DFT results

The reaction Al(hfac)* + F* + Hhfac(g) → Al(hfac)2* + HF(g) at a top Al atom (originally bonded to 3 F and 3 O) on fluorinated α-Al2O3(0001), with 10.2 F per nm² (in a rebuilt form of the surface, 1.37 nm² cell) was studied in ωB97M-V//r²SCAN+rVV10 (remark: not checked against measurements; a state may be metastable; the starting site has a lower form; the surface has many rebuilt forms, and lower ones may exist), where its reaction energy of the ligand's uptake equals -0.10 eV. Within r²SCAN+rVV10, the reaction Zr* + Hacnac(g) → Zr(acnac)* + H* (on O) (acnac = 4-iminopent-2-en-2-olate) at a top Zr atom (originally bonded to 6 O) on bare monoclinic ZrO2(-111) (1.33 nm² cell) (remark: not checked against measurements) is found to have a reaction energy of the ligand's uptake of -2.37 eV. The reaction HfBr2* + F* + SiBr4(g) → HfBr3* + SiFBr3(g) at a top Hf atom (originally bonded to 6 F) on HfF4(100) (simulation cell with a 1.52 nm² cross-section parallel to the surface) was studied in HSE06-D3(BJ)//r²SCAN+rVV10 (remark: not checked against measurements; a state may be metastable), where its reaction energy of the ligand's uptake equals 0.10 eV. Within rev-vdW-DF2//r²SCAN+rVV10, the reaction CoH* + Cl* + H2(g) → CoH2* + HCl(g) at a top Co atom (originally bonded to 5 Cl) on CoCl2(10-14) (simulation cell with a 1.49 nm² cross-section parallel to the surface) (remark: not checked against measurements; a state may be metastable; another spin state is close in energy; includes a rearrangement of the surface; its electronic state is in doubt) is found to have a reaction energy of the ligand's uptake of 0.44 eV. Within r²SCAN+rVV10, the reaction Hf(CH3)2* + F* + Al(CH3)3(g) → Hf(CH3)3* + AlF(CH3)2(g) at a top Hf atom (originally bonded to 6 F) on non-crystalline HfOF2 (simulation cell with a 1.39 nm² cross-section parallel to the surface) (remark: not checked against measurements; one site of one small amorphous model) is found to have a reaction energy of the ligand's uptake of 0.50 eV. Within r²SCAN+rVV10, the reaction Hf* + F* + Hhfac(g) → Hf(hfac)* + HF(g) at a top Hf atom (originally bonded to already come out onto the surface, 6.3 Å from its site, and has 6 F) on F-covered monoclinic HfO2(-111), 18.3 F atoms/nm² (rebuilt surface, 1.31 nm² simulation cell) (remark: not checked against measurements; the surface has many rebuilt forms, and lower ones may exist; the surface is metastable, as it has a lower form) is found to have a reaction energy of the ligand's uptake of -0.51 eV. The reaction Al(hfac)* + F* + Hhfac(g) → Al(hfac)2* + HF(g) at a top Al atom (originally bonded to 5 F) on (11-20)-oriented α-AlF3 (simulation cell with a 1.39 nm² cross-section parallel to the surface) was studied in RPBE//r²SCAN+rVV10 (remark: not checked against measurements; a state may be metastable), where its reaction energy of the ligand's uptake equals 1.01 eV. Within RPBE//r²SCAN+rVV10, the reaction Hf* + F* + HCOOH(g) → Hf(HCOO)* + HF(g) at the added Hf atom (originally bonded to 6 F) on HfF4(100) with one added HfF4 unit (simulation cell with a 1.52 nm² cross-section parallel to the surface) (remark: not checked against measurements) is found to have a reaction energy of the ligand's uptake of 0.32 eV.